First-principles data

We ran r²SCAN+rVV10 on S1 Sn1 (R-3m) and found that its total magnetic moment per atom is 0.00 μB/atom.